SevenNet-l3i5 (machine-learned potential) predicts that I_Te in Ge4S2SeTe (Pm, #6) (on 1 of 4 sublattice sites) (remark: doubtful: it includes the strain energy of another functional's geometry) has an energy of substitution of -0.06 eV.
PET-OMat-S (machine-learned potential) gives Bi_P in As3P (R-3m, #166) (on 1 of 8 sublattice sites) (remark: doubtful: it relaxed to a cell whose proportions differ from the given one's by over 8%) an energy of substitution of 0.31 eV.
PBEsol predicts that a vanadium-for-Nb substitution in TaNb2P3 (P-6m2, #187) (on 1 of 8 sublattice sites) (remark: doubtful: it includes the strain energy of another functional's geometry) has an energy of substitution of 0.63 eV.
r²SCAN predicts that C_Ge (next to 4 Ge) in ordered Si0.125Ge0.875 (P-43m, #215) (on 1 of 56 sublattice sites) (remark: doubtful: it includes the strain energy of another functional's geometry) has an energy of substitution of 2.24 eV.
LDA gives Si_Al in cesium aluminate (CsAlO2) (I4_1/amd, #141) (doped at 1 in 8, biaxially strained by -1% in the (001) plane) (remark: doubtful: it includes the strain energy of another functional's geometry) an energy of substitution of 2.92 eV.
PBEsol predicts that Ga substituting for Al in α-AlF3 (R-3c) (1 in 8) has an energy of substitution of 3.91 eV.
LDA gives Al_Ge (site 3 of 3) in ordered Ge0.375Si0.625 (P3m1, #156) (on 1 of 12 sublattice sites) (remark: doubtful: it includes the strain energy of another functional's geometry) an energy of substitution of 0.57 eV.
PET-OMat-S+D3(BJ) (machine-learned potential) gives I substituting for Se in pyrite-type ZnSe2 (Pa-3) (1 in 16) an energy of substitution of 0.58 eV.